Simulation summary

Mn2CoAl (space group F-43m, no. 216), point defect Cd_Mn (next to 4 Co and 4 Mn), substituted fraction x = 1/16 by GGA-PBEsol (remark: doubtful) → net spin moment of the cell 11 μB, largest spin moment on one atom 2.480 μB